r²SCAN run on Na2Ba2UO2S4 [P-1], Cl substituting for O, 1 in 6 (remark: doubtful: it includes the strain energy of another functional's geometry) finished: substitutional energy = 2.01 eV